| Compound | Space group | Functional | Lattice parameter along the a axis [Å] | b lattice parameter [Å] | Unit-cell edge length c [Å] | Density ρ [g cm⁻³] | ⟨d_NN⟩ [Å] | Mean Sb–neighbor distance (12 nearest neighbors) [Å] |
|---|---|---|---|---|---|---|---|---|
| Ni5Sb | Cmmm, #65 | r²SCAN | 3.676 | 10.57 | 3.648 | 9.726 | 2.496 | 2.585 |